DFT results

When the Ti3Al2O (221) surface (space group P4132, no. 213) is calculated with r²SCAN, the E_surf is 2.01 J/m².

We ran r²SCAN on the Sc5Se2 (010) surface (space group C2/c, no. 15) and found that its E_surf is 1.13 J/m².